Simulation summary

r2SCAN+D4 run on GeSi4H2 (P-3m1) finished: formation energy from the elements = 0.04 eV atom⁻¹
r2SCAN+U run on Fe2YCaO6 (P2_1/m) finished: formation energy from the elements = -2.54 eV atom⁻¹
DFT-r2SCAN run on BeZnS2 (P4_12_12) finished: formation energy from the elements = -1.03 eV atom⁻¹
r2SCAN+rVV10 run on Mo2BaO5F4 (P2_1) finished: formation energy from the elements = -2.75 eV atom⁻¹
r2SCANh run on Ti8HfSi15O48 (P1) finished: formation energy from the elements = -3.14 eV atom⁻¹
DFT-r2SCAN run on Ir3Ni3B5 (Cmcm) finished: formation energy from the elements = -0.16 eV atom⁻¹
DFT-r2SCAN run on NiSc2As (Pmmn) finished: formation energy from the elements = -0.96 eV atom⁻¹
r2SCAN+rVV10 run on BaNaKO2 (P-3m1) finished: formation energy from the elements = -1.88 eV atom⁻¹
r2SCAN+rVV10 run on Ba3PbO5 (P4/ncc) finished: formation energy from the elements = -2.33 eV atom⁻¹
DFT-r2SCAN run on Li17MnTiTa17O36 (Cm) finished: formation energy from the elements = -2.56 eV atom⁻¹
r2SCAN+rVV10 run on InCdAsTe (Pmc2_1) finished: formation energy from the elements = -0.41 eV atom⁻¹
DFT-r2SCAN run on W3Bi4O15 (Ima2) finished: formation energy from the elements = -1.93 eV atom⁻¹
DFT-r2SCAN run on Ti5Si3C (P6_3/mcm) finished: formation energy from the elements = -0.87 eV atom⁻¹
DFT-r2SCAN run on GaAgSi3H2Cl3 (P-1) finished: formation energy from the elements = -0.48 eV atom⁻¹
DFT-r2SCAN run on Zr3Be2Si2Bi2 (P-3m1) finished: formation energy from the elements = -0.58 eV atom⁻¹
r2SCAN+rVV10 run on NbKO2 (P2_1/m) finished: formation energy from the elements = -2.27 eV atom⁻¹